Formula & Space group & Functional & Result \\
\hline
ZnIr2V & #123 & PBEsol & stiffness matrix element C13 216.6 GPa; stiffness matrix element C33 290.5 GPa; stiffness matrix element C44 138.3 GPa; orientationally averaged unscreened plasma frequency 6.979 eV; bare in-plane plasma frequency ω_p,ab 7.002 eV; intraband plasma energy for polarisation parallel to the c axis 6.931 eV \\
LaNiCuGa & R3m & r2SCAN & formation energy -0.4 eV/atom \\
Ti2LaCaO6 & #155 & r2SCAN & electronic density of states near the Fermi level (within about 0.2 eV) 0.302 states/eV per atom \\
ZnPbHg2SeTe3 & Pmm2 & PBEsol & calculated E_g 0.0 eV \\